Calculated properties

Calculations on interstitial C (C_i) in monoclinic HfO2 (No. 14) (N↑ − N↓ equivalent to 0 μB at q = 0 and 1 μB at q = -1, higher-lying local minimum at q = 0) with HISS (remark: a lower electronic state was found; one charge is never the lowest (negative U); the host also self-traps holes; such values missed their lab check) yield an Eem for hole capture at q = -1 (vertical, if radiative) of 2.72 eV and an E_opt (vertical), hole photoionization to the valence band from charge 0 of 5.88 eV.